## Ti₅Zn₆In [Immm, #71]
DFT (r2SCAN) results
Fermi-level density of states: 0.40 per eV per atom

## LaAu4Sn12 [Im-3]
DFT (r2SCAN) results
Fermi-level density of states: 0.31 per eV per atom

## La8CoSn2 [C2/m]
DFT (r2SCAN) results
mean atoms-in-molecules (AIM) basin volume for La: 29.2 Å3
mean atoms-in-molecules (AIM) basin volume for Co: 25.4 Å3
mean atoms-in-molecules (AIM) basin volume for Sn: 41.0 Å3

## Cd2SiAs4 [Pnma]
DFT (r2SCAN) results
arsenic 4p band centre (filled states only, valence band top at zero): -3.37 eV